Relaxed structures from a DFT study of a free-standing 0.52 nm thick (010) film of PdSi (Pnma); 3 atomic layers

They can include metastable forms, forms that only their symmetry keeps from distorting, and reference structures, such as a clean host or a free molecule. Many lattices were held, and may come from another functional.

A film (6 Pd and 6 Si atoms), relaxed in PBEsol:
12
Lattice="5.5894 0 0 0 6.1375 0 0 0 18.4" pbc="T T F"
Si 3.776 0.298 7.657
Si 0.981 2.771 7.657
Pd 2.848 4.247 7.673
Pd 0.053 4.96 7.673
Pd 5.554 1.184 9.2
Pd 2.759 1.885 9.2
Si 4.556 3.487 9.2
Si 1.761 5.72 9.2
Si 3.776 0.298 10.743
Si 0.981 2.771 10.743
Pd 2.848 4.247 10.727
Pd 0.053 4.96 10.727

A film (6 Pd and 6 Si atoms), relaxed in r2SCAN:
12
Lattice="5.5894 0 0 0 6.1375 0 0 0 18.4" pbc="T T F"
Si 3.767 0.302 7.637
Si 0.973 2.767 7.637
Pd 2.849 4.242 7.655
Pd 0.055 4.965 7.655
Pd 5.557 1.188 9.2
Pd 2.762 1.881 9.2
Si 4.567 3.492 9.2
Si 1.772 5.714 9.2
Pd 2.849 4.242 10.745
Pd 0.055 4.965 10.745
Si 3.767 0.302 10.763
Si 0.973 2.767 10.763
